Calculated properties

Task: estimate the r²SCAN+rVV10, Reuss's bound at 300 K result for AlLiP2S6 [P-31c].
Answer: r2SCAN Reuss-averaged bulk modulus at 300 K 20.9 GPa

Task: estimate the r²SCAN+rVV10 result for AlCNSi [P3m1].
Answer: magnetization M 0.00 μB/atom

Q: What does an optimally tuned hybrid with spin-orbit coupling give for AsCuKNaS4 [I-4]?
A: The theoretical electronic band gap is 2.85 eV.

Q: What does r²SCANh give for BMoO3 [R-3c]?
A: The formation enthalpy is -2.23 eV per atom.

Q: What does hybrid DFT (HSE06) give for ordered Ba0.5Sr0.5SnGeSbAs [P42]?
A: The magnetization M is 0.00 μB/atom.

Task: estimate the r²SCAN with the gap of HSE06, with independent particles result for Bi2Hf4Ir3Pt2ScSn2Te [Imm2].
Answer: film extinction coefficient at 365 nm 2.54 and index of refraction of the film at 365 nm 4.00

Task: estimate the HSE06 with spin-orbit coupling result for germanium selenide [R-3m].
Answer: offset of the lowest direct bandgap above the fundamental bandgap (HSE06 hybrid functional with spin–orbit interaction) 0.23 eV and Eg(HSE06) − Eg(HSE06+SOC) 0.01 eV

Q: What does r²SCAN+rVV10 give for BHN [C2/m]?
A: The density is 1.67 g/cm^3 and the cohesive energy (E_coh) is 5.32 eV per atom.

Q: What does hybrid DFT (HSE06) give for BiLiS2 [Pnma]?
A: The theoretical minimum direct energy gap is 2.40 eV and the theoretical Eg (with SOC) is 1.86 eV.

Q: What does DFT (r2SCAN) give for CGaV2 [P63/mmc] (spin-orbit: if heavy)?
A: The r2SCAN electron-phonon resistivity at 300 K in the lowest-resistivity direction, including any SOC correction is 17.50 μΩ-cm, the resistivity anisotropy ρ_max/ρ_min (r2SCAN, with any spin-orbit correction) is 2.46, the Ziman resistivity ρe-ph at T = 77 K (r²SCAN plus SOC correction, if any) is 1.72 μΩ-cm, the d ln ρe-ph/dT at T = 300 K (r2SCAN, SOC-corrected where applicable) is 0.437 % per K, the r2SCAN Drude scattering time τ of electrons at 300 K, including any SOC correction is 14.0 fs and the bare plasma frequency from the r2SCAN functional, after any correction for spin-orbit effects is 4.00 eV.

Task: estimate the r²SCAN+U result for O4Pb2Ti [P42/mbc].
Answer: formation enthalpy -2.19 eV per atom

Q: What does DFT (r2SCAN) give for L12 Ni3Pt [Pm-3m]?
A: The magnetization M is 0.71 μB/atom.
Measurements on it find a saturation moment per atom of 0.415 μB (Cu3Au type, 0 K, ordered state).